formula & space group & case & theory & result \\
\hline
WBaO4 & C2/c & substitutional cobalt impurity at the tungsten site, 1-in-4 replacement & HSE06 & lattice constant a 5.600 Å; lattice constant c 12.83 Å; mean distance from the doped site to its 4 nearest neighbours 1.660 Å; change in volume per atom -1.204 % \\
Ni4PdFe4Mn & P4mm & substitutional molybdenum impurity at the iron site (site 1 of 4), 12.5% Mo-doped & PBEsol & lattice constant a 2.524 Å; lattice constant c 18.00 Å; mean distance from the doped site to its 12 nearest neighbours 2.535 Å; change in volume per atom 0.407 % \\
Sr2Cs2PAs & P4mm & - & HSE06 & lattice constant a 5.432 Å; lattice constant c 8.211 Å \\
InCu4La & F-43m & substitutional strontium impurity at the lanthanum site, 1-in-4 replacement & r2SCAN & lattice constant a 7.356 Å; mean distance from the doped site to its 16 nearest neighbours 3.088 Å; change in volume per atom -0.319 % \\
trirutile Ta2NiO6 & - & substitutional manganese impurity at the nickel site, 1-in-4 replacement & r2SCAN & lattice constant a 4.738 Å; lattice constant c 9.137 Å; mean distance from the doped site to its 6 nearest neighbours 2.134 Å; change in volume per atom 1.024 % \\
La2Ir4NiGe3 & P-4m2 & - & r2SCAN & lattice constant a 4.216 Å; lattice constant c 10.29 Å \\
Pd4Ti3 & R-3 & substitutional copper impurity at the palladium site (8-fold site), 1-in-16 replacement & r2SCAN & lattice constant a 11.86 Å; lattice constant c 5.326 Å; mean distance from the doped site to its 8 nearest neighbours 2.637 Å; change in volume per atom -0.601 % \\
GeO2 & Pnma & Ga substituting for Ge, 1 in 8 & r2SCAN & lattice constant a 4.812 Å; lattice constant b 3.679 Å; lattice constant c 8.179 Å; mean distance from the doped site to its 5 nearest neighbours 1.917 Å; change in volume per atom 0.207 % \\